Simulation summary

[DFT (r2SCAN)] Mg6SeS2Te3 [P31m], -0.5% biaxial strain in the (0001) plane: cell volume per atom = 28 Å³ per atom
[LDA+SOC] YMn2B2 [I4/mmm]: magnetization M = 0.3 μ_B/atom
[DFT-PBEsol] CdZnSr4Ge4O2S12 [P-4]: cell volume per atom = 23 Å³ per atom
[DFT (r2SCAN)] AlNi2Cr [Pm-3m] (remark: not the ground state; doubtful: it includes the strain energy of another functional's geometry): formation energy per atom = -0.3 eV per atom
[DFT-PBEsol] Zn2PbO3 [Immm]: mass per unit volume = 8.536 g/cm³, mean nearest-neighbor separation = 2.122 Å, length of lattice vector a = 3.355 Å, unit cell dimension b = 4.244 Å, length of lattice vector c = 10.55 Å, average distance from the Pb site to its 8 nearest neighbors = 2.707 Å
[rSCAN] Mn2PdGaN [P4/mmm] (remark: not the ground state; doubtful: it relaxed to a cell whose proportions differ from the given one's by over 8%): cell volume per atom = 13 Å³ per atom
[DFT-PBEsol] Al2CoTeO8 [Cmmm]: magnetization M = 0.1 μ_B/atom
[DFT-PBEsol] Ni2PtCoSi4 [Pm], uniaxially strained by +1% along [100]: average DOS within approximately ±0.2 eV of the Fermi level = 0.274 states/eV per atom, longitudinal stress in uniaxial tension (+) or compression (−) = 1.468 GPa
[DFT-PBEsol] RuAgF6 [R-3], +1.2% uniaxial strain along [0001]: cell volume per atom = 15 Å³ per atom
[hybrid DFT (HSE06)] Cu2Cs4PSb [Amm2]: cell volume per atom = 36 Å³ per atom
[evGW0@r²SCAN] AlAgMgSe3 [Cm], uniaxially strained by -3% along [010]: calculated minimum direct energy gap = 2.383 eV
[TM] Bi2ThLi2 [P-3m1], at 3 gigapascals (remark: doubtful: the gap is so narrow that the bands may be inverted): m_e* = 0.28 m₀